Computed values

monoclinic ordered MgGeSe1.5Te1.5 (Cm), +1% isotropic strain within the (001) plane by DFT-LDA → density of states within about 0.2 eV of the Fermi level 0.151 states/eV per atom
tetragonal CSi3Sn6 (I-4m2) by GGA-PBEsol (remark: doubtful) → density of states within about 0.2 eV of the Fermi level 0.185 states/eV per atom
tetragonal AuBiOSe (P4/nmm) by PBEsol+D3(BJ) → density of states within about 0.2 eV of the Fermi level 0.099 states/eV per atom
NiAg2Cu2Al5 (Cm) by r²SCAN → density of states within about 0.2 eV of the Fermi level 0.231 states/eV per atom
orthorhombic AgSb (Cmcm) by r²SCAN → density of states within about 0.2 eV of the Fermi level 0.450 states/eV per atom, mean Fermi velocity 9.674 10⁵ m/s
cubic Au6InSr2 (Fm-3m) by MS2 (remark: doubtful) → density of states within about 0.2 eV of the Fermi level 0.246 states/eV per atom
rhombohedral AlMo3Nb3Ta (R3), biaxially strained by +1.5% in the (11-20) plane, cell otherwise fixed by GGA-PBEsol → density of states within about 0.2 eV of the Fermi level 0.623 states/eV per atom, energy relative to the unstrained cell 9.858 meV/atom, mean in-plane stress, positive in tension 6.725 GPa
Sc3Cu4 (I4/mmm) by MS-PBEl → density of states within about 0.2 eV of the Fermi level 0.592 states/eV per atom, spin polarisation near the Fermi level 36.14 %, largest spin moment on one atom 0.335 μB
hexagonal Al6MnSn2 (P-62m) by HSE → density of states within about 0.2 eV of the Fermi level 0.314 states/eV per atom, spin polarisation near the Fermi level -22.75 %, largest spin moment on one atom 2.812 μB
rhombohedral As3GaIn3N (R3m), under an applied pressure of 4 GPa by SCAN+rVV10 → density of states within about 0.2 eV of the Fermi level 0.113 states/eV per atom
hexagonal Bi2Mn6P (P-62m), spin-unpolarized by GGA-PBEsol → density of states within about 0.2 eV of the Fermi level 2.296 states/eV per atom, energy relative to the ferromagnetic start 476.6 meV per Mn atom
monoclinic Ag2CuIn2 (C2/m), -1.5% isotropic strain within the (010) plane by GGA-PBEsol → density of states within about 0.2 eV of the Fermi level 0.278 states/eV per atom, energy relative to the unstrained cell 3.914 meV/atom, mean in-plane stress, positive in tension -2.231 GPa
hexagonal InNZr2 (P6_3/mmc), strained +4.5% in shear between [0001] and [1-100] by MS-B86bl → density of states within about 0.2 eV of the Fermi level 0.405 states/eV per atom
cubic AgPd (Fd-3m) by DFT-LDA → density of states within about 0.2 eV of the Fermi level 0.583 states/eV per atom
orthorhombic CoY (Cmcm), under uniaxial strain of -1% in the [100] direction by r²SCAN → density of states within about 0.2 eV of the Fermi level 0.942 states/eV per atom, mean Fermi velocity 1.843 10⁵ m/s, energy relative to the unstrained cell 0.219 meV/atom, uniaxial stress, positive in tension -0.568 GPa
orthorhombic Fe3MnNiPd3 (Pmm2), under an applied pressure of 8 GPa by GGA-PBEsol → density of states within about 0.2 eV of the Fermi level 0.727 states/eV per atom, spin polarisation near the Fermi level -44.37 %, largest spin moment on one atom 3.300 μB